{"formula": "gas-phase dissociative electron attachment e⁻ + CrO2(OH)(OiPr) → CrO2(OiPr) + OH⁻", "xc": "ωB97M-V//ωB97X-D3(BJ)", "remark": "not checked against measurements; the double hybrid and the other functionals disagree", "thermodynamic threshold energy at 0 K [eV]": 1.52}
{"formula": "clean Ir(111)", "case": "C atom (bonded to H and 2 C; one of 2 alike) of intact adsorbed (1,5-cyclooctadiene)(ethylcyclopentadienyl)iridium, coverage 0.63 per nm²", "xc": "PBEsol ΔSCF on r2SCAN+rVV10 geometries", "remark": "not checked against measurements; partly dissociated, with a bond stretched by over 18%; a charge-transfer final state, so the main line may lie higher", "core-level C 1s binding-energy shift (relative to C bonded to H, 2 C and Ir in gaseous Ir(EtCp)(cod), a mean over 2 such atoms, after adding the adsorbate-free surface's work function) [eV]": -0.87}
{"formula": "amorphous Ta2O5", "case": "one Kr atom, at one cell's lowest site, centred 2.49 Å from the nearest atom of the undisturbed glass, closest contact Kr to O 2.79 Å, at rest", "xc": "r2SCAN+rVV10", "remark": "a learned potential made the glass", "net charge on the Kr atom by Bader partitioning [e]": 0.01, "greatest distance moved by any atom of the glass [angstrom]": 0.32, "energy cost of deforming the glass [eV]": 0.26}
{"formula": "Ga₂O₃ (amorphous)", "case": "Ga atom (with a share of the trapped electrons; neighbours O at 1.94, 1.97, 2.01 and 2.04 Å; nearest metal Ga at 2.52 Å; 1.43 Å from the defect) at an O vacancy (charge 0; the missing O was bonded to 3 Ga; nearest metals Ga at 1.4 Å, Ga at 1.7 Å, Ga at 2.3 Å, Ga at 3.3 Å and Ga at 3.4 Å)", "xc": "r2SCAN meta-GGA", "remark": "not checked against measurements; a learned potential made the glass; includes a lasting rearrangement of the glass; with the core hole its sign may differ", "initial-state Ga 1s core-level shift (CLS) from the mean Ga binding energy in the defect-free film [eV]": -0.38, "initial-state contribution to the Ga 1s binding energy shift, referenced to the same atom with no defect present [eV]": -0.64}
{"formula": "clean monoclinic ZrO₂(-111) surface", "case": "C atom (bonded to 3 H and C) of intact adsorbed BuSH, coverage 0.75 per nm²", "xc": "r2SCAN on r2SCAN+rVV10 geometries", "remark": "at best metastable, as a reacted form is lower", "ground-state QTAIM charge of C [e]": -0.02, "Bader charge of C with the core hole (hole charge included) [e]": -1.09, "increase in the adsorbate's Bader electron population with the core hole (an overestimate of the charge transfer)": 0.08}
{"formula": "aqueous cleavage of the Zn-O bond of Zn(OH)(H2O)2-OSn(OH)3 (a cluster model of an oxide of In, Ga, Zn or Sn, such as IGZO or ITO) by HF with H3O⁺", "case": "3 further explicit waters, etchant at 1 mol/L, its parts already together, a path on which the metal first binds the new group", "xc": "B3LYP-D4/C-PCM", "remark": "this method missed its lab check; the metal has fewer neighbors than in many solids, so may react far more easily than its film; the metal may hold too few waters; ωB97M-V's barriers on metals are below measured ones; forms with a further bridge, which can be much lower, were left out", "free energy difference at 25 °C between the two points that fix the ωB97M-V barrier (upper minus lower) [kJ mol⁻¹]": 29.0}
{"formula": "ScPtGa", "sg": "Pnma", "xc": "TASK", "remark": "not checked against measurements", "Sharvin conductance per unit area through the (111) plane [×10¹⁵ S/m²]": 0.563, "orientation-averaged ballistic conductance per unit area [×10¹⁵ S/m²]": 0.541}
{"formula": "splitting of Hf(CH₃)₂* into Hf(CH₃)* + CH₃* on the mixed hafnium/nitrogen-terminated HfN(100) surface", "xc": "RPBE//rev-vdW-DF2", "remark": "this method puts whole depositions too far uphill", "reaction energy with each species adsorbed separately [eV]": 0.66}
{"formula": "Ge(111), with one H on each top Ge atom", "case": "ordered monolayer of the alkyne C10H18 (Ge-H* + R-C≡CH → Ge-CH=CHR*, R = octyl)", "xc": "r2SCAN+rVV10 on rev-vdW-DF2 geometries", "remark": "this kind of calculation missed its lab check", "surface density that minimises the energy per molecule, of the two values 3.61 and 4.81 [molecules/nm²]": 4.81}
{"formula": "vapor-phase conversion of SnH(CH₃)₃ and AlH₃ into SnH₂(CH₃)₂ and AlH₂(CH₃) by exchange of ligands", "xc": "ωB97X-D3(BJ)", "Δ_rS(298 K, 1 bar) [J/(mol K)]": 23.5, "ΔZPVE from reactants to products [kJ mol⁻¹]": 0.7}
{"formula": "amorphous In-Ga mixed oxide with a molar In-to-Ga ratio of 1:1", "case": "O atom (bonded to 2 In and 1 Ga; 3.97 Å from the defect) at interstitial H (charge -1; as a hydroxyl; nearest metals Ga at 2.3 Å, Ga at 2.5 Å, In at 2.6 Å, Ga at 2.6 Å and In at 2.9 Å)", "xc": "HSE06 on r2SCAN geometries", "remark": "such values missed their lab check; a learned potential made the glass; metals trap two of the electrons, and in HSE06 such forms are almost never as stable as charge +1; includes a lasting rearrangement of the glass", "C_Q(¹⁷O) [MHz]": 7.28}
{"formula": "gaseous Sb(NMe2)2", "case": "name: bis(dimethylamido)antimony", "xc": "binary-encounter-Bethe (BEB) theory on G0W0 levels//ωB97X-D3(BJ)", "remark": "this method missed its lab check", "peak total electron-impact ionisation cross-section [Å²]": 22.8}
{"formula": "In-As bond breaking by acid hydrolysis (H₃O⁺, aqueous) in the InCl₂(H₂O)-AsH₂ cluster model of InAs", "case": "3 further explicit waters, etchant at 1 mol/L, hydrolysis", "xc": "LC-ωPBE-D3(BJ)/SMD//B3LYP-D4", "remark": "this method missed its lab check; the change with temperature is unreliable; the metal has fewer neighbors than in many solids, so may react far more easily than its film; the metal may hold too few waters; ωB97M-V's barriers on metals are below measured ones", "common logarithm of the transition-state theory (TST) rate per bond per second in 1 molar etchant at 80 °C": 2.9, "common logarithm of the transition-state theory (TST) rate per bond per second in 1 molar etchant at 160 °C": 2.9}
{"formula": "Mg (magnesium)", "sg": "P6₃/mmc", "case": "(10-11) surface plane, 17.0 Å slab, relaxed in the 1×1 cell, cut between atomic planes 2.02 Å apart, for the outermost Mg atom", "xc": "r2SCAN meta-GGA", "outward relaxation relative to the bulk-terminated position [angstrom]": 0.02, "in-plane displacement from the bulk position [angstrom]": 0.02, "nearest-neighbor Mg-Mg distance [angstrom]": 3.124}
{"formula": "reaction Rh(CH2CHCHCH2)(Cp)* → Rh(Cp)* + CH2CHCHCH2* on Rh(211) precovered with 7.3 CO per nm²", "case": "1.78 nm² cell", "xc": "r2SCAN+rVV10//rev-vdW-DF2", "remark": "the same calculation in rev-vdW-DF2 missed its lab check on clean surfaces' barriers; the saddle has no imaginary mode on a rigid slab; a lower path may have been missed; the slab's lower magnetic state isn't used", "activation barrier relative to the adsorbed reactant [eV]": 0.10, "TS energy vs. gas-phase reactant [eV]": -3.52}
{"formula": "hydrogenated amorphous silicon, with 10% H (modelled as H12Si108)", "case": "reaction Si-H + HCl → Si-Cl + H2 of one molecule with one Si-H bond, at one 1.49 Å bond picked for a low transition state, with the attacked Si bonded to H at 1.49, Si at 2.34, Si at 2.36 and Si at 2.37 Å, and the leaving H to 1 Si", "xc": "PBE0-D3(BJ) on r2SCAN+rVV10 geometries", "remark": "barely checked against measurements; a learned potential made the glass; other bonds change too; probably about 0.2 eV too low, to judge by coupled cluster on molecules; the highest of 3 saddles; a higher saddle may lie on the way", "energy barrier relative to the most stable pre-reaction complex at the bond [eV]": 1.18}
{"formula": "V_O near the a-La₂O₃/a-SiO₂ interface", "case": "4.6 Å into the amorphous SiO2 from interface 2, at a site bonded to 2 Si", "xc": "HSE06 hybrid DFT", "remark": "one site in one model", "net spin moment, q = +1 [Bohr magnetons]": 1, "minimum silicon–silicon separation across the vacancy in the +1 charge state [angstrom]": 3.65, "largest Hirshfeld atomic magnetic moment, on Si, in charge state +1 [Bohr magnetons]": 0.62}
{"formula": "amorphous Ga-Zn oxide (Ga:Zn = 1:2)", "case": "O atom (bonded to 2 Ga and 2 Zn at 1.89 to 2.27 Å), defect-free, quenched sample 3", "xc": "LAK on r2SCAN geometries", "remark": "such values missed their lab check; a learned potential made the glass", "C_Q(¹⁷O) [MHz]": -2.57}
{"formula": "Ni₂Si (dinickel silicide)", "sg": "Pnma", "case": "copper impurity atoms dissolved, rich limits set by the pure elements or spontaneous vacancies, ignoring other compounds", "xc": "PBEsol on r2SCAN geometries", "remark": "the same calculation in r2SCAN missed its lab check", "equilibrium activation energy for diffusion by the Ni vacancy mechanism, relative to its most stable site (Ni-rich limit) [eV]": 3.56, "equilibrium activation energy for diffusion by the Ni vacancy mechanism, relative to its most stable site (Si-rich limit) [eV]": 1.50}
{"formula": "aqueous Si–N bond breaking in Si(NH₂)₂(OH)–N(SiH₃)₂ (model cluster for silicon nitride) by the HO₂⁻ ion without breaking its O–O bond", "case": "3 further explicit waters, etchant at 1 mol/L, associative path", "xc": "PBE0-D3(BJ)/SMD//B3LYP-D4", "remark": "this method missed its lab check; ωB97M-V's Si-N barriers are far below those from measured etch rates", "maximum Gibbs energy rise from the reactants or any minimum to a later transition state at 25 °C [kJ mol⁻¹]": 65.5, "common logarithm of the transition-state theory (TST) rate per bond per second in 1 molar etchant at 25 °C": 1.3}
{"formula": "bilayer of a-ZrO₂ on top of a-Al₂O₃", "case": "Al atom (bonded to 4 O at 1.75 to 1.77 Å; 2.2 Å from the defect's centre; 3.2 Å into the amorphous Al2O3 from the interface) at an O vacancy (charge +2; 1.1 Å into the amorphous Al2O3 from the interface) in a stack", "xc": "r2SCAN ΔSCF on HSE06 geometries", "remark": "atoms' shifts narrowly missed their lab check; one small model of the interface; the frozen core made Al's shifts 12% off in test molecules", "ΔE_B(Al 2p) relative to the same atom in the defect-free system [eV]": 0.87}
{"formula": "bare Pnma-NiSi(010) (shortest cell edge along b)", "case": "Hf atom (in HfI2; bonded to 2 I, and to 3 Si and 3 Ni of the surface) of reacted HfI4 (split into HfI2 (on Ni and Si), I (on Ni) and I (on Si)), coverage 0.89 per nm²", "xc": "RPBE ΔSCF on r2SCAN+rVV10 geometries", "remark": "not checked against measurements; the thin slab distorts; the surface is metastable, as it has a lower form; other products may be lower; less sure for a transition metal in a compound", "XPS chemical shift of Hf 4f7/2 vs. Hf bonded to 4 I in HfI₄(g) (adsorbate-free surface work function added) [eV]": -3.52}
{"formula": "reaction Ru(chd)(CO)3* → Ru(cyclo[CH2CHCHCHCHCH])(CO)3* + H* on Ru(10-15) precovered with 5.9 O per nm²", "case": "1.69 nm² cell, chd: 1,3-cyclohexadiene", "xc": "r2SCAN+rVV10//rev-vdW-DF2", "remark": "the same calculation in rev-vdW-DF2 missed its lab check on clean surfaces' barriers; the layer rearranges into a higher form than its reference, and a lower one may exist; the search may have missed a lower arrangement of the layer; the clean surface was searched harder than the layer; it binds differently on the clean surface", "ΔE_TS relative to the clean surface (gas-phase reference for both) [eV]": 2.25}
{"formula": "amorphous In-Ga mixed oxide with a molar In-to-Ga ratio of 2:1", "case": "In atom (bonded to 5 O at 2.00 to 2.18 Å) (the higher in coupling of 2 such), defect-free, quenched sample 8", "xc": "LAK on r2SCAN geometries", "remark": "such values missed their lab check, which had only other elements; a learned potential made the glass", "C_Q(¹¹⁵In) [MHz]": 145}